DFT-PBEsol gives Li2MgBr4 (Cmmm, orthorhombic) (+0.8% axial strain in the [010] direction) an E_strained − E_unstrained of 0.122 meV atom⁻¹ and a σ_uniaxial (tensile > 0) of 0.249 GPa.
MACE-MPA-0 (machine-learned potential) gives VCr2Mn3 (P4/mmm, tetragonal) (+1.12% shear deformation between [001] and [110]) an E_strained − E_unstrained of 0.379 meV atom⁻¹ and a tangential stress of 0.918 GPa.
MEAM (force field) gives Mn5Ni (Amm2, orthorhombic) (+1% axial strain in the [010] direction) an E_strained − E_unstrained of 0.494 meV atom⁻¹ and a σ_uniaxial (tensile > 0) of 1.282 GPa.
SevenNet-l3i5 (machine-learned potential) gives Ti2Ag (I4/mmm) (-0.75% uniaxial strain along [100]) an E_strained − E_unstrained of 0.164 meV atom⁻¹ and a σ_uniaxial (tensile > 0) of -0.415 GPa.
SevenNet-0 (machine-learned potential) gives Zr8C4O (P-4m2) (+1.5% biaxial strain in the (001) plane) an E_strained − E_unstrained of 7.062 meV atom⁻¹ and an average in-plane stress (σ_xx + σ_yy)/2 (tensile > 0) of 4.758 GPa.
SevenNet-l3i5 (machine-learned potential) gives BaLaCuS2Se (Cmcm) (+3% biaxial strain in the (100) plane) an E_strained − E_unstrained of 11.38 meV atom⁻¹ and an average in-plane stress (σ_xx + σ_yy)/2 (tensile > 0) of 2.155 GPa.
PET-OMat-S (machine-learned potential) predicts that Zr3In2Ga (P4/mmm, tetragonal) (-2.25% strain along the [100] axis, no transverse cell relaxation) has an E_strained − E_unstrained of 5.334 meV atom⁻¹ and a σ_uniaxial (tensile > 0) of -3.738 GPa.
DFT-PBEsol gives CuAgB2Se4 (I-4, tetragonal) (ε_biax = +0.5% in the (001) plane) an E_strained − E_unstrained of 0.246 meV atom⁻¹ and an average in-plane stress (σ_xx + σ_yy)/2 (tensile > 0) of 0.542 GPa.
MACE-MPA-0 (machine-learned potential) gives In4Ga2AlAs7 (C2, monoclinic) (+1.6% biaxial strain in (001), no Poisson relaxation) an E_strained − E_unstrained of 5.509 meV atom⁻¹ and an average in-plane stress (σ_xx + σ_yy)/2 (tensile > 0) of 1.969 GPa.
DFT-r2SCAN predicts that Ba3In2As2P2 (Cm, monoclinic) (ε_biax = -1.5% in the (001) plane) has an E_strained − E_unstrained of 3.866 meV atom⁻¹ and an average in-plane stress (σ_xx + σ_yy)/2 (tensile > 0) of -1.270 GPa.
optPBE-vdW gives SnGeSSe3 (P2_1/m, monoclinic) (ε_biax = +3% in the (100) plane) an E_strained − E_unstrained of 15.40 meV atom⁻¹ and an average in-plane stress (σ_xx + σ_yy)/2 (tensile > 0) of 3.094 GPa.
DFT-r2SCAN gives ilmenite-type CdSnO3 (-1% axial strain in the [11-20] direction) an E_strained − E_unstrained of 0.714 meV atom⁻¹ and a σ_uniaxial (tensile > 0) of -1.744 GPa.
PET-OMAD-S (machine-learned potential) predicts that Sr2Zn3Al5 (P-4m2, tetragonal) (ε_biax = -3% in the (110) plane) has an E_strained − E_unstrained of 12.92 meV atom⁻¹ and an average in-plane stress (σ_xx + σ_yy)/2 (tensile > 0) of -3.383 GPa.
PET-OMat-S (machine-learned potential) gives Fe6Cu3PdNi2 (P4/mmm, tetragonal) (ε_biax = -1.5% in the (001) plane) an E_strained − E_unstrained of 3.444 meV atom⁻¹ and an average in-plane stress (σ_xx + σ_yy)/2 (tensile > 0) of -3.118 GPa.
CHGNet 0.3.0 (machine-learned potential) gives chalcopyrite CuGaS2 (I-42d) (-3% uniaxial strain along [110], other dimensions held) an E_strained − E_unstrained of 4.676 meV atom⁻¹ and a σ_uniaxial (tensile > 0) of -2.536 GPa.
PET-OMAD-S (machine-learned potential) gives Ni2GeSi (P2_1/m, monoclinic) (ε_biax = +2% in the (001) plane) an E_strained − E_unstrained of 6.971 meV atom⁻¹ and an average in-plane stress (σ_xx + σ_yy)/2 (tensile > 0) of 4.365 GPa.